Computed values

[LDA] MnFeGaAs [P2₁], +1.5% isotropic strain within the (010) plane: density of states within about 0.2 eV of the Fermi level = 0.672 states/eV per atom, spin polarisation near the Fermi level = -57.83 %, largest spin moment on one atom = 2.126 μB, energy relative to the unstrained cell = 5.184 meV/atom, mean in-plane stress, positive in tension = 4.177 GPa